{"formula": "TaSi2(10-12) slab with one Ti atom substituted at the Ta site 4.2 Å below its Si-terminated surface", "xc": "BEEF-vdW on rescaled rev-vdW-DF2 geometries", "remark": "the same calculation in rev-vdW-DF2 missed its lab check on pure metals", "energy to replace one tantalum atom with titanium using the elemental solids as reservoirs [eV]": -0.17}
{"formula": "TS2 (Sn–O bond cleavage, SnO2 model cluster Sn(OH)3-OSn(OH)3, aqueous F⁻ etchant)", "case": "4 further explicit waters, etchant at 1 mol/L, a path on which the metal first binds the new group; at this point: 2 H transfers", "xc": "ωB97M-V/SMD//B3LYP-D4", "Wiberg bond index of the Sn–O bond to the leaving group": 0.24, "q_IAO(central Sn) [e]": 1.97, "intrinsic atomic orbital (IAO) charge of the departing oxygen [e]": -0.74}
{"formula": "the gas-phase reaction YBr3 + H2O → YBr2(OH) + HBr", "xc": "ωB97M(2)//PBE0-D3(BJ)", "remark": "not checked against measurements", "enthalpy change of the reaction at 298 K [kJ/mol]": 38.1}
{"formula": "underdense amorphous InGaZnO4 of density 5.53 g/cm³", "case": "Ga atom (bonded to 4 O; 3.72 Å from the defect) at interstitial H (charge -1; as a hydroxyl; nearest metals Ga at 2.4 Å, Zn at 2.5 Å, Zn at 2.5 Å, Zn at 2.9 Å and Ga at 3.1 Å)", "xc": "HSE06 on r²SCAN geometries", "remark": "such values missed their lab check; a learned potential made the glass; it may ionize in a larger cell; metals trap two of the electrons, and in HSE06 such forms are almost never as stable as charge +1; includes a lasting rearrangement of the glass", "⁷¹Ga quadrupole coupling constant (C_Q) [MHz]": 15.9}
{"formula": "otherwise H-terminated Si(110)", "case": "reaction H2O(g) → OH* + H* (dissociative adsorption) at two bonded surface atoms (bare Si and bare Si), 1.25 nm² cell", "xc": "HSE06-D3(BJ)//r²SCAN+rVV10 with a ωB97M-V cluster correction", "remark": "r2SCAN+rVV10 missed its lab check on barriers", "energy barrier measured from the adsorbed state [eV]": 0.74, "apparent barrier referenced to separated reactants [eV]": -0.23, "reverse activation energy [eV]": 2.64}
{"formula": "aluminum vacancy on the Al/Zr-terminated (001) face of ZrAl in the CrB structure", "case": "ideal cut", "xc": "r2SCAN meta-GGA", "remark": "this method missed its lab check on pure metals' adatoms; may include the magnetism of the slab's underside; this ideal face wouldn't be stable in equilibrium", "migration energy Em for motion along [100] [eV]": 0.97, "diffusion activation energy parallel to [100], including the defect formation energy, for the stoichiometric crystal at 300 °C [eV]": 1.60}
{"formula": "hydroxylated β-Ga2O3(010) at a terminal OH coverage of 5.8 nm⁻² and a bridging OH coverage of 5.8 nm⁻²", "case": "surface O atom (bonded to 2 Ga, and to Hf of the adsorbate; 1.6 Å below the adsorbate-free surface's top heavy atom) beside the adsorbed product of the step O-H* + Hf(NEtMe)4 → O-Hf(NEtMe)3* + HNEtMe, coverage 0.73 per nm²", "xc": "HSE06 ΔSCF on r²SCAN+rVV10 geometries", "remark": "its lab check passed, but had no case like this; the product may have lower forms", "oxygen 1s ionisation energy referred to the adsorbate-free surface's vacuum level after calibration against a single measured line [eV]": 535.30, "O 1s chemical shift referenced to the substrate's own O 1s line [eV]": -0.45}
{"formula": "hydroxylated alpha-Al2O3 (0001) carrying 15.3 × 10¹⁴ bridging OH/cm²", "case": "band of the O-H stretch of hydrogen-bonded OH bonded to two Al (the 2nd highest in wavenumber of 3 such; 3 modes per cell) at the reacting site after the step O-H* + MoF6 → O-MoF5* + HF, 1.4 nm² cell", "xc": "rev-vdW-DF2", "remark": "not checked against measurements; the product may have lower forms", "out-of-plane IR intensity per cell [km/mol]": 81}